Crystal & Space group & Theory & Heat of formation [eV atom⁻¹] \\
\hline
C4H7N5 & Cm, no. 8 & HSE06+D3 & -0.17 \\
NaNbO2F2 & P21/c, no. 14 & r2SCAN+rVV10 & -3.12 \\
BaZn2ThO5 & P4/mmm, no. 123 & r2SCAN meta-GGA & -2.72 \\
K2GeCl6 & P-3m1, no. 164 & r2SCAN+rVV10 & -1.63 \\